Calculated properties

| Compound | Case | Method | Remark | Fermi-referenced Mo 3d5/2 XPS binding energy calibrated to a single measured peak [eV] | Mo 3d5/2 chemical shift referenced to the substrate's own Mo 3d5/2 line [eV] | Initial-state term of ΔEB(Mo 3d5/2) relative to the substrate line [eV] | Final-state relaxation term in BE(Mo 3d5/2) − BE(substrate Mo 3d5/2) [eV] |
|---|---|---|---|---|---|---|---|
| uncovered (110) face of molybdenum | surface Mo atom (bonded to 10 Mo, and to F and N of the adsorbate; 0.1 Å above the adsorbate-free surface's top heavy atom) beside reacted NF3 (split into N (on Mo) and 3 × F (on Mo)), coverage 0.89 per nm² | r²SCAN ΔSCF on r²SCAN+rVV10 geometries | its lab check passed, but had no case like this; other products may be lower | 228.00 | 0.10 | 0.33 | -0.23 |